DFT results

crystal & space group & system & functional & result \\
\hline
rhombohedral diantimony tritelluride & R-3m & interstitial F & r2SCAN+rVV10 & Bader charge on F for defect charge state q = -1 -0.80 e \\
ceria (ceric oxide) & Fm-3m & F dopant on an O site & r²SCAN & Bader charge on F for defect charge state q = +1 -0.78 e \\
GeAsSe & Pnna & interstitial F & r2SCAN+rVV10 & Bader charge on F for defect charge state q = +1 -0.70 e; Bader charge on F for defect charge state q = -1 -0.79 e \\
InAs (indium monoarsenide) & - & interstitial F & r2SCAN+rVV10 & Bader charge on F for defect charge state q = -1 -0.85 e \\
ordered GeSe0.75S0.25 & P-1 & interstitial F, alloy with an ordered atomic arrangement & r2SCAN+rVV10 & Bader charge on F for defect charge state q = +1 -0.75 e; Bader charge on F for defect charge state q = -1 -0.80 e \\